When the reaction N2O* → NO* + N* on Rh(111) precovered with 1.9 acac per nm² (1.57 nm² cell, acac: acetylacetonate) is calculated with rev-vdW-DF2, the breaking N–N bond length in the transition state is 1.61 Å, the ν‡ (magnitude of the imaginary frequency, fixed slab) is 343 cm⁻¹, the net atomic Bader charges summed over the adsorbate in the transition state is -0.98 e and the ZPE correction to the forward barrier is -0.05 eV.

We ran rev-vdW-DF2 on the reaction N2* → 2 N* on Al-terminated D023-ZrAl3(110) and found that its breaking N–N bond length in the transition state is 1.87 Å, its ν‡ (magnitude of the imaginary frequency, fixed slab) is 403 cm⁻¹, its net atomic Bader charges summed over the adsorbate in the transition state is -3.24 e and its ZPE correction to the forward barrier is -0.04 eV.

We ran rev-vdW-DF2 on N2O* → NO* + N* on Mo(110) precovered with 2.9 (CH3)3CN/nm² (A = 1.75 nm²) and found that its breaking N–N bond length in the transition state is 1.59 Å, its ν‡ (magnitude of the imaginary frequency, fixed slab) is 205 cm⁻¹, its net atomic Bader charges summed over the adsorbate in the transition state is -1.55 e and its ZPE correction to the forward barrier is -0.03 eV.